- Sn₂Al₃RhY₃ (P-62m, no. 189): vdW-DF3-opt2 density of states within about 0.2 eV of the Fermi level 0.284 states/eV per atom
- SnNb₄C₂S (P-6m2, no. 187), (11-20)-oriented surface, 6.5-Å-thick slab: DFT-HSE06 (remark: doubtful) density of states within about 0.2 eV of the Fermi level 0.442 states/eV per atom
- Hf₅ScC₆, (010) film, around 10 Å thick, {110} surface in the parent cubic setting, substitutional Ti on the outermost Hf sites: DFT-HSE06 density of states within about 0.2 eV of the Fermi level 0.309 states/eV per atom
- CuPd₂Zr (I4/mmm, no. 139), (100)-oriented surface, 3.9-Å-thick slab: DFT-HSE06 (remark: doubtful) density of states within about 0.2 eV of the Fermi level 0.764 states/eV per atom
- FeNaP (P4/nmm, no. 129), (101)-oriented surface, 16.4-Å-thick slab: DFT-PBEsol density of states within about 0.2 eV of the Fermi level 0.530 states/eV per atom, spin polarisation near the Fermi level -14.63 %, largest spin moment on one atom 1.501 μB
- TlSe-type In₀.₅Ga₀.₅Se (I4/mcm, no. 140), (100)-oriented surface, 12.2-Å-thick slab: DFT-r2SCAN density of states within about 0.2 eV of the Fermi level 0.165 states/eV per atom
- Pd₂Y₇S₂ (Imm2, no. 44), (010)-oriented surface, 14.9-Å-thick slab: DFT-PBEsol density of states within about 0.2 eV of the Fermi level 1.095 states/eV per atom
- Sc₅C (R-3m, no. 166), (11-20)-oriented surface, 8.1-Å-thick slab: r2SCAN+D3(BJ) density of states within about 0.2 eV of the Fermi level 1.336 states/eV per atom
- In₂PdCa, (001) film, thickness ~8 Å, Cd replacing the outermost In atoms: DFT-PBEsol density of states within about 0.2 eV of the Fermi level 0.478 states/eV per atom
- Ni₄CoRh₄ (I4/mmm, no. 139): DFT-r2SCAN density of states within about 0.2 eV of the Fermi level 1.050 states/eV per atom, spin polarisation near the Fermi level -21.28 %, largest spin moment on one atom 2.134 μB
- SnIn₂Rh₂ (P-3m1, no. 164), (10-10)-oriented surface, 11.5-Å-thick slab: DFT (LDA) density of states within about 0.2 eV of the Fermi level 0.586 states/eV per atom
- Ti (P6/mmm), (10-11) surface, 6.8 Å film: DFT-r2SCAN density of states within about 0.2 eV of the Fermi level 1.629 states/eV per atom